First-principles data

Calculations on the reaction Rh(MeCp)(chd)* → Rh(MeCp)* + chd* on Rh(111) precovered with 5.7 NH per nm² (1.57 nm² cell, chd: 1,3-cyclohexadiene) with harmonic transition-state theory on optB88-vdW//rev-vdW-DF2 (remark: the same calculation in rev-vdW-DF2 missed its lab check on clean surfaces' barriers; DFT didn't follow the whole path; may be too fast, as any rise to the separated fragments isn't counted) yield a log₁₀ of the forward rate constant kf (s⁻¹) at 200 °C of -0.7, a log₁₀ of the forward rate constant kf (s⁻¹) at 300 °C of 1.8, a log₁₀ of the forward rate constant kf (s⁻¹) at 400 °C of 3.5 and a log10 of the reactive uptake coefficient at 300 °C, excluding site blocking by the layer of -7.0.
Calculations on the reaction Ir(cod)(Cp)* → Ir(Cp)* + cod* on Ir(111) precovered with 7.4 O per nm² (1.61 nm² cell, cod: 1,5-cyclooctadiene) with harmonic transition-state theory on r2SCAN+rVV10//rev-vdW-DF2 (remark: the same calculation in rev-vdW-DF2 missed its lab check on clean surfaces' barriers; DFT didn't follow the whole path; may be too fast, as any rise to the separated fragments isn't counted) yield a log₁₀ of the forward rate constant kf (s⁻¹) at 200 °C of -3.3, a log₁₀ of the forward rate constant kf (s⁻¹) at 300 °C of -0.3 and a log₁₀ of the forward rate constant kf (s⁻¹) at 400 °C of 1.8.
With harmonic transition-state theory on RPBE//rev-vdW-DF2, we obtain for the reaction Si2H6* → 2 SiH3* on Ru(0001) precovered with 5.9 Cl per nm² (1.02 nm² cell) (remark: an adsorbate has partly split; it may split as it lands; the barrier may be too low, as DFT didn't follow the whole path) a log₁₀ of the forward rate constant kf (s⁻¹) at 200 °C of 7.1, a log₁₀ of the forward rate constant kf (s⁻¹) at 300 °C of 8.1 and a log₁₀ of the forward rate constant kf (s⁻¹) at 400 °C of 8.7.
With harmonic transition-state theory on optB88-vdW//rev-vdW-DF2, we obtain for N2H4* → 2 NH2* on N(CH3)2-precovered Mo(321) (3.6 N(CH3)2/nm²) (lateral cell area: 1.11 nm²) (remark: the same calculation in rev-vdW-DF2 missed its lab check on clean surfaces' barriers) a log₁₀ of the forward rate constant kf (s⁻¹) at 200 °C of 10.4, a log₁₀ of the forward rate constant kf (s⁻¹) at 300 °C of 11.0, a log₁₀ of the forward rate constant kf (s⁻¹) at 400 °C of 11.4 and a 300 °C reverse rate constant per site at unit coverages, log10(k/s⁻¹) of -17.1.